Compound & Symmetry & Method & Remark & Highest Γ-point phonon frequency [cm⁻¹] \\
\hline
ScCu2InO4 & C2/m & DFT-LDA & without LO-TO splitting & 702 \\